First-principles data

optB88-vdW predicts that AlB2-type magnesium diboride has an average DOS within approximately ±0.4 eV of the Fermi level of 0.227 states/eV per atom.

HSE06 predicts that Fe4Al3GaGe4 (I4mm) has an average DOS within approximately ±0.4 eV of the Fermi level of 0.319 states/eV per atom.

LDA predicts that Nb₄S₃Se₅ (P3m1) (under uniaxial strain of +2.4% in the [1-100] direction) has an average DOS within approximately ±0.4 eV of the Fermi level of 0.744 states/eV per atom.

OFR2 gives CaLa₂CoNi (Pm) an average DOS within approximately ±0.4 eV of the Fermi level of 0.934 states/eV per atom and a ΔH_mix relative to CaLa₂Ni₂ (Cmmm) and CaLa₂Co₂ (Cmmm) of 7.916 meV per atom.